Calculated properties

amorphous InGaZnO4 with 6.9 OH per nm², reaction [C6H6N]* + MoO2Cl2 → Cl* + [C6H6N]MoO2Cl at a full inhibitor layer of aniline (bound by aniline + OH* → C6H6N* + H2O; 4.3 per nm²), 1.16 nm² cell, gas at 10 Pa; transition-state theory on optB88-vdW//r2SCAN+rVV10 (remark: not checked against measurements; one patch of a glass that a learned potential made; the slab has a lower form; with estimated vibrations); kB T² d ln k_des/dT for the gaseous product at 400 °C 0.90 eV; log10 of the first-order rate constant for desorption of the gaseous product in s⁻¹ at 400 °C 11.3
a-Al2O3 with a surface OH coverage of 7.2 per nm², reaction O-H* + RuCp2 → O-Ru(C5H5)* + CpH (RuCp2 = bis(cyclopentadienyl)ruthenium), 1.11 nm² cell, gas at 10 Pa; transition-state theory on HSE06-D3(BJ)//r2SCAN+rVV10 (remark: not checked against measurements; one patch of a glass that a learned potential made; the slab has a lower form); kB T² d ln k_des/dT for the gaseous product at 250 °C 0.61 eV; log10 of the first-order rate constant for desorption of the gaseous product in s⁻¹ at 250 °C 12.7
a-SiO2 with a surface OH coverage of 4.1 per nm², reaction [CH3O3S]* + Hf(NMe2)4 → NMe2* + [CH3O3S]Hf(NMe2)3 (Hf(NMe2)4 = tetrakis(dimethylamido)hafnium) at a full inhibitor layer of methanesulfonic acid (bound by MeSO3H + OH* → CH3SO3* + H2O; 3.4 per nm²), 1.45 nm² cell, gas at 10 Pa; transition-state theory on optB88-vdW//r2SCAN+rVV10 (remark: not checked against measurements; one patch of a glass that a learned potential made; the separated products may be too high; the slab has a lower form; with estimated vibrations); kB T² d ln k_des/dT for the gaseous product at 250 °C 1.15 eV; log10 of the first-order rate constant for desorption of the gaseous product in s⁻¹ at 250 °C 10.0
amorphous Si3N4 with 4.3 NH2 and 4.3 NH per nm², reaction N-H* + SiH3(NSi2H6) → N-SiH2(NSi2H6)* + H2, 1.16 nm² cell, gas at 10 Pa; transition-state theory on HSE06-D3(BJ)//r2SCAN+rVV10 (remark: not checked against measurements; its edge-sharing tetrahedra may be unusually reactive; one patch of a glass that a learned potential made; the slab has a lower form; with estimated vibrations); kB T² d ln k_des/dT for the gaseous product at 250 °C 0.02 eV; log10 of the first-order rate constant for desorption of the gaseous product in s⁻¹ at 250 °C 12.5